We ran r2SCAN on tetragonal double perovskite strontium zinc tungstate and found that its nearest neighbours (W–O) is 1.92 Å, its nearest neighbours (Zn–O) is 2.08 Å and its nearest neighbours (Sr–O) is 2.59 Å.

When TaNi6Ga (space group P4/mmm) is calculated with r2SCAN, the nearest neighbours (Ni–Ga) is 2.51 Å, the nearest neighbours (Ni–Ni) is 2.51 Å and the nearest neighbours (Ta–Ni) is 2.54 Å.

We ran r2SCAN on SrAu2Ga5 (space group Immm) and found that its states at the Fermi level per eV per atom of its element (Sr 4d) is 0.23, its states at the Fermi level per eV per atom of its element (Au 5d) is 0.10, its states at the Fermi level per eV per atom of its element (Ga 4s) is 0.099 and its states at the Fermi level per eV per atom of its element (Ga 4p) is 0.27.

We ran r2SCAN on ZrPdSi3 (space group P2/m) and found that its colour CIELAB (L*) is 78, its colour CIELAB (a*) is -1, its colour CIELAB (b*) is 3 and its colour CIELAB (C*) is 3.

When vanadium dihydride (VH2) (space group I4/mmm) is calculated with r2SCAN, the mean Bader charge (V) is 1.27 e and the mean Bader charge (H) is -0.63 e.

When Tl2HgNp3O12 (space group C2/m) is calculated with r2SCAN, the electron mass (along b) is 24 m_e.

We ran r2SCAN on Zr2IrAu (space group P4/mmm) and found that its plasma frequency is 5.02 eV, its rms Fermi velocity is 4.59 ×10⁵ m/s, its resistivity times mean free path is 9.60 ×10⁻¹⁶ Ω m², its lowest plasma frequency is 3.15 eV, its highest plasma frequency is 5.73 eV and its resistivity times mean free path along best axis is 7.38 ×10⁻¹⁶ Ω m².

We ran r2SCAN shifted to the HSE06 gap + SOC on Tl2SrCaBr6 (space group R3) and found that its refractive index at 589 nm (across c) is 1.96 and its refractive index at 589 nm (along c) is 1.91.